Simulation summary

According to r2SCAN+rVV10, a surface Ta atom (bonded to 10 Ta, and to O of the adsorbate; 0.1 Å above the adsorbate-free surface's top heavy atom; one of 2 alike) beside intact adsorbed EtOH on clean Ta(110) surface (surface concentration Γ = 0.81 nm⁻²) (remark: at best metastable, as a reacted form is lower) has a shortest Ta–Ta bond length of 2.79 angstrom, a longest Ta–Ta bond of 3.39 angstrom and an interatomic distance of the Ta-O bond (substrate to adsorbate) of 2.36 angstrom.